Computed values

ceria (CeO2), +2.25% biaxial strain in the (001) plane; r²SCAN; reciprocal of the direction-averaged inverse hole effective mass 1.468 m_0; strain energy 15.44 meV per atom; mean in-plane stress (negative in compression) 8.554 GPa